First-principles data

We ran MACE-MPA-0 (machine-learned potential) on Ag1 O1 P1 Th1 (space group P4/nmm, tetragonal) and found that its energy of formation is -1.9 eV/atom. We ran PBE on Co3 Cu2 Ni1 (space group C2/m, monoclinic) and found that its energy of formation is 0.1 eV/atom. When the (11-20) face of Al1 Ga1 N1 P1 (space group R3m, rhombohedral) (5.2 Å film) is calculated with PBE+D4, the calculated band gap is 0.0 eV. We ran PET-OMat-S (machine-learned potential) on As incorporated on the Te sublattice in Cd1 Pb1 Se1 Te1 (space group R3m, rhombohedral) (under +3% of biaxial strain in the (0001) plane (on the ordered crystal's own axes), 1 in 7) and found that its substitution energy is 1.1 eV. We ran LDA on an atomically thin sheet of Br1 Cl1 In2 O2 (space group Pmm2, orthorhombic) (1 layer) and found that its cleavage energy is 0.2 J/m2. We ran PBE+D3 on Ga1 In1 S3 (space group R3c, rhombohedral) (remark: doubtful: it includes the strain energy of another functional's geometry) and found that its energy of formation is -0.7 eV/atom. When Fe incorporated on the Zn sublattice (next to 3 S and 1 Se) in S1 Se1 Zn2 (space group P3m1, trigonal) (under +3% of biaxial strain in the (0001) plane, 1 in 18) is calculated with r²SCAN, the net spin moment of the cell is 4 μB and the largest spin moment on one atom is 3.485 μB. We ran PBE on the (100) surface of Hf4N3 (space group I4/mmm) (11.3 Å film) and found that its mean distance to the nearest neighbour is 2.218 Å, its distance between the film's outermost nuclei is 9.305 Å and its shortest distance between two atoms is 2.171 Å. When Cd incorporated on the Ga sublattice in Ga1 Sb1 (25% Cd) is calculated with PBE (remark: doubtful), the net spin moment of the cell is 0.345 μB and the largest spin moment on one atom is 0.031 μB. When the (010) face of Ga1 In1 N2 (space group Pmc21, orthorhombic) (5.8 Å film) is calculated with SevenNet-0 (machine-learned potential), the surface energy is 1.1 J/m2. When the (110) surface of MoSi2-type Ti2Pd (space group I4/mmm) (4.4 Å film) is calculated with PET-OMAD-S (machine-learned potential), the surface energy is 1.8 J/m2. We ran PET-MAD-S 1.6 (machine-learned potential) on neutral H in an interstitial position in Pt (27-atom cell, from the pure elements) and found that its defect formation energy is 0.5 eV. We ran PET-MAD-S 1.6 (machine-learned potential) on Cu6AlSn (space group Pmm2) and found that its shear modulus (Hill average) is 51.01 GPa, its Young's modulus (Hill average) is 134.2 GPa, its highest zone-centre vibration of the computed cell is 292.1 cm⁻¹ and its energy of mixing from Cu3Sn and Cu3Al in the Pmmn structure is 13.51 meV/atom. When a neutral Sn vacancy in Cu2CoSnS4 (space group I-42m) (32-atom cell) is calculated with LDA (remark: doubtful: the moment doesn't fit the electron count, so bands are partly filled on this k-mesh), the net spin moment of the cell is 2.603 μB and the largest spin moment on one atom is 1.639 μB. When the (100) surface of CaAg (space group Cmcm) (8.2 Å film) is calculated with r2SCAN+rVV10, the work function is 3.0 eV. When the (110) surface of SnSiO4 (space group I41/amd) (4.6 Å film) is calculated with MACE-MPA-0 (machine-learned potential), the surface energy is 0.9 J/m2. When Bi1 Sb5 Te9 (space group Cm, monoclinic) is calculated with r2SCAN+D3(BJ)-ATM (remark: doubtful: it includes the strain energy of another functional's geometry), the energy of formation is -0.2 eV/atom. We ran PBE on the (11-20) surface of InAlAsSb (space group R3m) (8.8 Å film) and found that its ionization energy is 4.9 eV. When neutral H in an interstitial position in Sb3 Sc1 Se4 Te2 (space group Cm, monoclinic) (30-atom cell, from the pure elements) is calculated with MACE-MPA-0+D3(BJ) (machine-learned potential), the defect formation energy is 0.4 eV. When the (010) face of Ge1 Hf1 N2 O1 (space group Cc, monoclinic) (12.5 Å film) is calculated with TPSS, the ionization energy is 4.5 eV. We ran PBE on Al incorporated on the As sublattice (next to 3 Nb and 2 Ta) in As8 Mo1 Nb2 Ta1 (space group Cm, monoclinic) (4.17% Al) and found that its density of states within about 0.4 eV of the Fermi level is 0.290 states/eV per atom. We ran WC on the (10-10) face of Ag1 Ni1 Sn2 (space group P-3m1, trigonal) (7.2 Å film) (remark: doubtful: the k-mesh, or the interpolation on it, may be too coarse) and found that its density of states within about 0.2 eV of the Fermi level is 0.661 states/eV per atom. We ran r²SCAN on the (100) face of tetragonal GeO2 (6.6 Å film) and found that its ionization energy is 8.9 eV. When a neutral missing S atom (4-fold site) in a sheet of S3 Ti1 (32-atom cell) is calculated with PBEsol (remark: doubtful), the work function is 5.0 eV. We ran PBE on the (010) face of MnP-type PdSi (space group Pnma, orthorhombic) (3.4 Å film) and found that its density of states within about 0.2 eV of the Fermi level is 0.457 states/eV per atom. We ran vdW-DF on Zn incorporated on the Ge sublattice (site 1 of 2) in Ag5 Cu1 Ge2 (space group Pmm2, orthorhombic) (12.5% Zn) and found that its density of states within about 0.4 eV of the Fermi level is 0.290 states/eV per atom. When the (100) face of monoclinic GaAlO3 (17.5 Å film) is calculated with PBE, the electron affinity is 3.6 eV. We ran SevenNet-l3i5 (machine-learned potential) on AlScO3 (space group C2/m) and found that its energy of formation is -3.2 eV/atom. We ran PBEsol on Ga substituting for Ge (next to 2 Ge and 2 Sn) in Ge3Sn (space group C2/m) (1 in 24) and found that its lattice constant a is 15.50 Å, its lattice constant b is 4.141 Å, its lattice constant c is 7.190 Å, its mean distance from the doped site to its 4 nearest neighbours is 2.508 Å and its change in volume per atom is -0.209 %. We ran r²SCAN on Fe1 Sb2 (space group Pnnm, orthorhombic) and found that its energy of formation is 0.1 eV/atom. Measurements on it find a formation enthalpy of -15.1 kJ/mol (298 K). We ran PBEsol on neutral Li in an interstitial position in C1 Ga2 O1 (space group P3m1, trigonal) (36-atom cell) and found that its density of states within about 0.4 eV of the Fermi level is 0.095 states/eV per atom. When a neutral missing C atom in C1 N1 Nb1 Zr1 (space group P4/mmm, tetragonal) (32-atom cell, from the pure elements) is calculated with r²SCAN, the defect formation energy is 0.5 eV.